| Crystal | Symmetry | Case | Theory | Theoretical VBM–CBM gap [eV] |
|---|---|---|---|---|
| orthorhombic BaSrAg$_{2}$PAs | No. 44 | - | EV93 | 0.4 |
| rhombohedral AuIrS$_{2}$ | No. 166 | +2% uniaxial strain along [0001], other dimensions held | HSE06 | 2.0 |
| rhombohedral Ge$_{2}$S$_{3}$ | No. 166 | - | SCAN+rVV10 | 0.0 |
| tetragonal ordered AlP$_{0.5}$As$_{0.5}$ | No. 115 | - | GLLB-SC | 2.3 |
| hexagonal TaInS$_{2}$ | No. 187 | - | HSE06 | 0.0 |
| rock-salt TaC | - | +2.25% shear strain between [001] and [110] | SCAN | 0.0 |
| monoclinic MgGeP$_{2}$O$_{8}$ | No. 12 | - | WC | 3.7 |
| rhombohedral Rb$_{2}$AuI | No. 166 | - | HSE06 | 3.5 |